At the DFT-r2SCAN level, the Sr2TmTaO6(11-3) surface (space group P21/c) shows a surface formation energy of 1.34 J/m². At the DFT-r2SCAN level, a (001) slab of Pt2Si (diplatinum silicide) (space group I4/mmm) shows a surface formation energy of 1.53 J/m².